Calculated properties

Calculations on Cd₃GaSb₃ (space group P2₁/c) with r2SCAN+rVV10 yield a calculated least direct gap of 0.44 eV.

Calculations on Na2Cd4S5 (space group R3m) with r2SCANh yield a calculated least direct gap of 1.87 eV, a density of 4.11 g/cm³ and an energy above competing phases of 61 meV/atom.

With r2SCAN meta-GGA, we obtain for CoRuSb₃As (space group C2/m) a calculated least direct gap of 0.41 eV.

Calculations on GdBi2O4Br (space group P4/mmm) with HSE06 hybrid DFT yield a calculated least direct gap of 2.89 eV and a density of 8.45 g/cm³.